DFT results

Formula	Space group	System	Theory	Remark	Result
transition structure for formation of TiHCl$_{3}$ and SiCl(CH$_{3}$)$_{3}$ via gas-phase ligand exchange of TiCl$_{4}$ with SiH(CH$_{3}$)$_{3}$	-	singlet path	ωB97X-D3(BJ)	-	Si-Cl distance (forming bond) 2.44 Å; Si-Cl Mayer bond order (forming bond) 0.49
C adatom on Ir(111)	-	-	r2SCAN+rVV10	not checked against measurements	adsorption energy from the free atom (negative if bound) -7.202 eV
gas-phase ion-pair formation e⁻ + SnEt2Cl → SnEt2⁺ + Cl⁻ + e⁻	-	-	PBE0-D3(BJ)//ωB97X-D3(BJ)	not checked against measurements	thermochemical threshold energy at 0 K 6.89 eV
tetragonal (P42/nmc) ZrO$_{2}$ doped with 6.25 at.% Ge (cation basis)	-	clamped to the polar phase's (111) plane at -1% biaxial strain, in its own lowest orientation, one quasi-random Zr30Ge2O64 cell	DFT (r2SCAN)	not checked against measurements	mean optical permittivity 4.99
4H-silicon carbide	-	B replacing C complexed with P replacing Si, in its lowest form at each charge	DFT (r2SCAN)	not checked against measurements	relaxation volume (charge 0) 2.5 Å³; slope of the formation energy with tensile biaxial strain in the (001) plane (charge 0) -62 meV/%; slope of the formation energy with tensile strain under uniaxial stress along [100] (charge 0) -25 meV/%
In-Ga-Zn oxide (amorphous, 1:1:4 metal atomic ratio)	-	O atom (neighbours Zn at 1.94 Å (which has 4 O), Zn at 1.95 Å (4 O), Zn at 2.01 Å (4 O), Zn at 2.02 Å (3 O); 2.6 Å from the defect) at an O vacancy (charge 0; the missing O was bonded to 1 In and 3 Zn; nearest metals Zn at 1.5 Å, Zn at 1.7 Å, In at 1.9 Å, Zn at 2.5 Å and Zn at 3.6 Å)	HSE06 ΔSCF on r2SCAN geometries	not checked against measurements; a learned potential made the glass	core-level O 1s binding-energy shift (relative to its element's mean in the defect-free film) -0.15 eV
gaseous NbF4	-	name: niobium tetrafluoride	CCSD(T)//ωB97X-D3(BJ)	not checked against measurements	vertical ionization energy 8.98 eV; adiabatic ionization energy 8.20 eV; vertical electron affinity 0.57 eV; adiabatic electron affinity 1.73 eV; anion vertical detachment energy 2.57 eV
clean molybdenum (110) surface	-	reaction [O]* + MoO2Cl2 → Cl* + [O]MoO2Cl* at a full inhibitor layer of pivalic acid (bound by tBuCOOH → C5H9O* + O* + ½ H2; 2.6 per nm²), 1.54 nm² cell	rev-vdW-DF2//r2SCAN+rVV10	not checked against measurements	reaction energy (from the separated reactants to the adsorbed products) -0.95 eV; reaction energy (from the separated reactants to the separated products) 3.08 eV
ligand exchange reaction [Co(H$_{2}$O)$_{6}$]²⁺ + NH$_{2}$OH → [Co(NH$_{2}$OH)(H$_{2}$O)$_{5}$]²⁺ + H$_{2}$O in water	-	ligand, in any protonation state: hydroxylamine	ωB97M-V/C-PCM//B3LYP-D4 with no outer waters	the same calculation in ωB97M-V/SMD missed its lab check	log10 of the binding constant at 25 °C 1.0
monoclinic (P21/c) ZrO2 with La on 12.5% of the cation sites and Nb on 12.5% of the cation sites	-	stress-free, one quasi-random Zr24La4Nb4O64 cell	DFT (r2SCAN)	not checked against measurements	shortest edge of the pseudocubic cell 5.214 Å; middle edge of the pseudocubic cell 5.236 Å; longest edge of the pseudocubic cell 5.443 Å
silicon	-	substitutional S impurity complexed with interstitial O, charge 0	DFT (r2SCAN)	such values missed their lab check; one k-point can split like atoms by about 0.3 eV; the frozen core may make Si's shifts 10 to 20% too large	initial-state Si 2p binding-energy shift from the perfect crystal (one atom 1.9 Å from the defect's centre) 0.97 eV; initial-state Si 2p binding-energy shift from the perfect crystal (one atom 2.5 Å from the defect's centre) 0.67 eV; initial-state Si 2p binding-energy shift from the perfect crystal (mean over 2 atoms 2.6 Å from the defect's centre) 0.61 eV; initial-state Si 2p binding-energy shift from the perfect crystal (one atom 3.4 Å from the defect's centre) 0.04 eV; initial-state Si 2p binding-energy shift from the perfect crystal (mean over 2 atoms 3.7 Å from the defect's centre) -0.17 eV; initial-state Si 2p binding-energy shift from the perfect crystal (one atom 3.8 Å from the defect's centre) 0.19 eV
cerium dioxide	Fm-3m, #225	fluorite-type structure, in tension along [110], other stresses relaxed	DFT (PBEsol)	not checked against measurements; in r2SCAN an instability sets in before the peak	engineering tensile strain at the peak stress 27.5 %
tetragonal (P42/nmc) ZrO2 with Al on 3.12% of the cation sites, Ga on 3.12% of the cation sites and compensating vacancies on 1.56% of the O sites	-	stress-free, one quasi-random Zr30AlGaO63 cell	DFT (r2SCAN)	the same calculation in r2SCAN+rVV10 missed its lab check	mean static permittivity (at fixed strain) 47.3; lowest principal static permittivity (at fixed strain) 19.0; middle principal static permittivity (at fixed strain) 51.3; highest principal static permittivity (at fixed strain) 71.7
the gas-phase dissociation HfF → Hf + F	-	-	ωB97M-V//ωB97X-D3(BJ)	not checked against measurements; an atom's spin-orbit lowering may be too small	bond dissociation energy at 0 K 6.87 eV
gas-phase reaction Si(OMe)3(OSiH3) → Si(OMe)3 + OSiH3	-	-	PBE0-D3(BJ)	-	Si-O distance to the leaving ligand in the reactant 1.622 Å; total Wiberg-Mayer bond order to the leaving ligand 0.76; relaxed force constant of the bond that breaks 496 N/m; Bader charge on the leaving ligand in the reactant -0.83 e; electronic dissociation energy to unrelaxed fragments 588 kJ/mol
gaseous RhCp(CO)(PF3)	-	name: carbonyl(cyclopentadienyl)(trifluorophosphine)rhodium	binary-encounter-Bethe (BEB) theory on Hartree-Fock orbitals with an ωB97M-V threshold	not checked against measurements; Hartree-Fock's electronic state may differ from DFT's	total electron-impact ionization cross section at 8 eV 0.0446 Å²; total electron-impact ionization cross section at 10 eV 0.481 Å²; total electron-impact ionization cross section at 12 eV 1.26 Å²; total electron-impact ionization cross section at 15 eV 2.85 Å²; total electron-impact ionization cross section at 20 eV 6.38 Å²; total electron-impact ionization cross section at 30 eV 13.2 Å²